crystal, symmetry, system, theory, remark, result
MnNi5P, P4/mmm, -, r²SCAN, -, lowest optical phonon frequency at Γ (imaginary shown as negative) 150.8 cm⁻¹
CuAu2Zn3, P4/mmm, -, HSE, -, lowest optical phonon frequency at Γ (imaginary shown as negative) 58.76 cm⁻¹
TaNb2Mn3, P4/mmm, -, GGA-PBEsol, -, lowest optical phonon frequency at Γ (imaginary shown as negative) 87.55 cm⁻¹
SbSeO, I4/mmm, -, MACE-MPA-0 (machine-learned potential), -, lowest optical phonon frequency at Γ (imaginary shown as negative) -66.64 cm⁻¹
CaLaAg2As2, P-3m1, -, GGA-PBEsol, -, lowest optical phonon frequency at Γ (imaginary shown as negative) 68.60 cm⁻¹; ρ_ph(300 K) in the ab plane 43.72 μΩ cm; phonon-limited resistivity along the c axis at 300 K 134.8 μΩ cm; λ 0.407; electron mean free path λ (300 K) 4.600 nm
NaSbO2, C2/c, -, MACE-MPA-0+D3(BJ) (machine-learned potential), doubtful: it relaxed to a cell whose proportions differ from the given one's by over 8%, lowest optical phonon frequency at Γ (imaginary shown as negative) 87.51 cm⁻¹
ZrSi2-type HfGe2, -, under uniaxial strain of +2% in the [001] direction, GGA-PBEsol, -, lowest optical phonon frequency at Γ (imaginary shown as negative) 69.78 cm⁻¹
ZnSnAsSb, I212121, -, PET-OMAD-S (machine-learned potential), -, lowest optical phonon frequency at Γ (imaginary shown as negative) 49.48 cm⁻¹; average κ_L at 300 K 7.249 W m⁻¹ K⁻¹; average lattice thermal conductivity of the isotopically pure crystal at 300 K 7.365 W m⁻¹ K⁻¹
Cu2MgGeSe4, I-4, -, SevenNet-l3i5 (machine-learned potential), -, lowest optical phonon frequency at Γ (imaginary shown as negative) 53.73 cm⁻¹
BaLaAgO4, I4mm, -, HSE, -, lowest optical phonon frequency at Γ (imaginary shown as negative) -68.21 cm⁻¹
AgCu5, Cmmm, -, PET-OMat-S (machine-learned potential), -, lowest optical phonon frequency at Γ (imaginary shown as negative) 111.4 cm⁻¹
CsPb2F5, I4/mmm, -1.6% uniaxial strain along [100], GGA-PBEsol, -, lowest optical phonon frequency at Γ (imaginary shown as negative) 47.12 cm⁻¹; average electronic part of the relative permittivity 3.359; static refractive index n(0) averaged over directions 1.833